Simulation summary

F at the coincidence interface of Rh(111) with two sheets of graphene (one solute atom per 0.81 nm², matched at 13:16 surface cells, rotated by 13.9°, graphene strained by -1.6% and -1.6%) was studied in r2SCAN+rVV10 (remark: not checked against measurements; an idealized interface, with no sites tried inside the graphene; the host has moments that may be an artifact), where its fracture-surface segregation energy of a solute in Rh, from a bulk substitutional site to the Rh fracture surface, negative if bound equals -3.84 eV.
S at the coincidence interface of Rh(111) with β-Si3N4(0001) (one solute atom per 1.56 nm², matched at 25:3 surface cells, rotated by 30°, Si3N4 strained by 2% and 2%) was studied in r²SCAN (remark: not checked against measurements; an idealized interface, with no sites tried inside the Si3N4; the host has moments that may be an artifact), where its fracture-surface segregation energy of a solute in Rh, from a bulk substitutional site to the Rh fracture surface, negative if bound equals -3.51 eV.
Within r²SCAN, Cl-segregated Rh(111)/wz-AlN(000$\bar{1}$) coincidence interface, N-terminated (interfacial solute density of one atom per 0.75 nm², 4:3 surface cells in coincidence at 30°, AlN side strained by -0.1% and -0.1%) (remark: not checked against measurements; an idealized interface, with no sites tried inside the AlN; includes a transfer of charge that parted faces wouldn't have) is found to have an E$_{seg}$,FS (solute, bulk Rh substitutional site to AlN fracture surface, negative if bound) of -4.03 eV.
S segregant at the N-terminated Rh(111)/WC-type TaN(0001) coincidence interface (interfacial solute density of one atom per 1.00 nm², 16:13 surface cells in coincidence at 13.9°, TaN side strained by 1.5% and 1.5%) was studied in r²SCAN (remark: not checked against measurements; an idealized interface, with no sites tried inside the TaN; the fracture surfaces are metastable; the host has moments that may be an artifact), where its fracture-surface segregation energy of a solute in Rh, from a bulk substitutional site to the Rh fracture surface, negative if bound equals -3.51 eV.
F at the Rh/SiO$_2$ coincidence phase boundary, (111) plane of Rh against the O-terminated (0001) plane of α-quartz SiO$_2$ (interfacial solute density of one atom per 0.81 nm², 13:4 surface cells in coincidence at 13.9°, SiO$_2$ side strained by -1.5% and -1.5%) was studied in r²SCAN (remark: not checked against measurements; an idealized interface, with no sites tried inside the SiO2; a lower, rearranged form isn't counted; the host has moments that may be an artifact; the fracture surfaces are metastable; the bare oxygen-rich face may have a lower form), where its fracture-surface segregation energy of a solute in Rh, from a bulk substitutional site to the Rh fracture surface, negative if bound equals -5.15 eV.
Within r²SCAN, S at the Σ5 (001) twist GB in fcc Rh (solute concentration at the boundary of 1 atom/0.72 nm²) (remark: not checked against measurements) is found to have an E$_{seg}$^FS (substitutional site in bulk Rh → most stable site on either fracture surface, negative = bound) of -4.10 eV.
Within r²SCAN, S at the coincidence interface of Rh(111) with Ti(0001) (one solute atom per 1.00 nm², matched at 16:13 surface cells, rotated by 13.9°, Ti strained by 1.6% and 1.6%) (remark: not checked against measurements; an idealized interface, with no sites tried inside the Ti; a lower, rearranged form isn't counted; the conductor would break within itself first) is found to have a fracture-surface segregation energy of a solute in Rh, from a bulk substitutional site to the Rh fracture surface, negative if bound of -3.51 eV.
phosphorus at the coherent heterophase boundary joining the (111) plane of rhodium to the (0001) plane of ruthenium (1 solute per 0.75 nm², 1:1 surface unit cell match, twist angle 0°, Ru strain -0.6% and -0.6%) was studied in r²SCAN (remark: not checked against measurements; an idealized interface, with no sites tried inside the Ru; the host has moments that may be an artifact; the conductor would break within itself first), where its solute segregation energy from a bulk Rh substitutional site to the Ru fracture surface (negative = favourable) equals -1.82 eV.
W at the Rh(111)/TiN(111) coincidence interface with N-terminated TiN (interfacial solute density of one atom per 1.00 nm², 16:13 surface cells in coincidence at 13.9°, TiN side strained by -0.4% and -0.4%) was studied in r²SCAN (remark: not checked against measurements; an idealized interface, with no sites tried inside the TiN; the host has moments that may be an artifact), where its E$_{seg}$,FS (solute, bulk Rh substitutional site to TiN fracture surface, negative if bound) equals 0.72 eV.